DFT results

At the PET-OMat-S (machine-learned potential) level, AuCoS$_{2}$(10$\bar{1}$0) [R$\bar{3}$m] (thickness t = 5.7 Å) shows a surface energy γ of 0.84 J m-2.

At the r2SCAN level, Pt incorporated on the Cu sublattice (site 1 of 2) in Cu$_{3}$AsS$_{4}$ [I$\bar{4}$2m] (1 out of 12) shows a substitutional energy of 1.24 eV.

According to PBEsol, SrAg$_{2}$GaSi [I4mm] has an electronic DOS in a window of about ±0.2 eV centered on the Fermi energy of 0.382 states/eV per atom, a Hill shear modulus of 33.94 GPa, a Hill-averaged Young's modulus of 88.34 GPa, a c$_{11}$ of 130.5 GPa, a c$_{12}$ of 24.69 GPa and a c$_{13}$ of 60.46 GPa.

At the PBEsol level, Sc$_{2}$Zn(100) [I4/mmm] (thickness t = 4.9 Å) shows an electronic DOS in a window of about ±0.2 eV centered on the Fermi energy of 1.489 states/eV per atom.